Simulation summary

When Ga2 In2 N5 Sc1 in Imm2, No. 44 is calculated with PET-OMAD-S (machine-learned potential), the lowest optical phonon at the zone centre (negative if imaginary) is 76.63 cm⁻¹.

When As1 Pd5 V1 in P4/mmm, No. 123 is calculated with PET-OMat-S (machine-learned potential), the lowest optical phonon at the zone centre (negative if imaginary) is 90.53 cm⁻¹.

When Mg3Cu2In2 in R-3m is calculated with MACE-MPA-0 (machine-learned potential), the lowest optical phonon at the zone centre (negative if imaginary) is 57.42 cm⁻¹.

We ran DFT (PBEsol) on Ag1 Ni4 Sn1 in F-43m, No. 216 and found that its lowest optical phonon at the zone centre (negative if imaginary) is 76.48 cm⁻¹.

We ran HISS on CaNb2In4 in I4/mmm and found that its lowest optical phonon at the zone centre (negative if imaginary) is 81.31 cm⁻¹.

We ran SevenNet-l3i5 (machine-learned potential) on Ag6 Al1 Mg1 in P4/mmm, No. 123 and found that its lowest optical phonon at the zone centre (negative if imaginary) is 41.54 cm⁻¹.

When NaTaO2 in P63/mmc is calculated with SevenNet-0+D3(BJ) (machine-learned potential), the lowest optical phonon at the zone centre (negative if imaginary) is 62.25 cm⁻¹.

When Ni1 Si4 Ta2 Ti1 in Pmm2, No. 25 is calculated with DFT (r2SCAN) (remark: doubtful: it relaxed to a cell whose proportions differ from the given one's by over 8%), the lowest optical phonon at the zone centre (negative if imaginary) is -89.73 cm⁻¹.

We ran PET-MAD-S 1.6 (machine-learned potential) on C5 Sn4 W1 in P3m1, No. 156 and found that its lowest optical phonon at the zone centre (negative if imaginary) is 51.55 cm⁻¹.

When Al1 Cr1 Pt1 in P63/mmc, No. 194 is calculated with MACE-MPA-0 (machine-learned potential) (remark: not the ground state), the lowest optical phonon at the zone centre (negative if imaginary) is 57.97 cm⁻¹.

We ran hybrid DFT (HSE06) on Li2 Pd1 Sr1 in Cmcm, No. 63 and found that its lowest optical phonon at the zone centre (negative if imaginary) is 44.92 cm⁻¹.

We ran PET-OMat-S (machine-learned potential) on B1 C1 Si2 Ti6 in C2/m, No. 12 and found that its lowest optical phonon at the zone centre (negative if imaginary) is 169.3 cm⁻¹.

We ran DFT (PBEsol) on TiZnIn in P63/mmc and found that its lowest optical phonon at the zone centre (negative if imaginary) is 53.07 cm⁻¹.

We ran PET-MAD-S 1.6 (machine-learned potential) on Hg3 Mg1 Se1 Te3 in P3m1, No. 156 and found that its lowest optical phonon at the zone centre (negative if imaginary) is 15.75 cm⁻¹.

When Al1 Mg1 Ni2 in P63/mmc, No. 194 is calculated with MACE-MPA-0 (machine-learned potential), the lowest optical phonon at the zone centre (negative if imaginary) is 98.67 cm⁻¹.

When carbon ditelluride in Cmce, No. 64 (at p = 6 GPa) is calculated with rVV10, the lowest optical phonon at the zone centre (negative if imaginary) is -45.99 cm⁻¹.

When Co4 Mn1 Ni4 in I4/mmm, No. 139 is calculated with MACE-MPA-0 (machine-learned potential), the lowest optical phonon at the zone centre (negative if imaginary) is 146.8 cm⁻¹.

When Sc6TeSe4 in C2/m is calculated with MACE-MPA-0 (machine-learned potential), the lowest optical phonon at the zone centre (negative if imaginary) is 48.63 cm⁻¹.

We ran DFT (PBEsol) on Co5 Zr1 in F-43m, No. 216 and found that its lowest optical phonon at the zone centre (negative if imaginary) is 119.1 cm⁻¹.

When F4 H2 K3 Lu1 in C2/m, No. 12 is calculated with DFT (PBEsol), the lowest optical phonon at the zone centre (negative if imaginary) is 61.94 cm⁻¹, the mean electronic relative permittivity is 2.350 and the long-wavelength refractive index (mean over directions) is 1.533.

When Ag5 Y1 in C2/m, No. 12 is calculated with SevenNet-0 (machine-learned potential), the lowest optical phonon at the zone centre (negative if imaginary) is 60.18 cm⁻¹.

When Cu1 Mo1 Ni4 in I422, No. 97 is calculated with EAM (force field), the lowest optical phonon at the zone centre (negative if imaginary) is -74.18 cm⁻¹.

When Cu2Au3Sb in Cmmm is calculated with HSE12s, the lowest optical phonon at the zone centre (negative if imaginary) is 30.34 cm⁻¹.

When Hf1 O8 Si2 Sn1 in I-4m2, No. 119 is calculated with SevenNet-l3i5+D3(BJ) (machine-learned potential), the lowest optical phonon at the zone centre (negative if imaginary) is 131.9 cm⁻¹.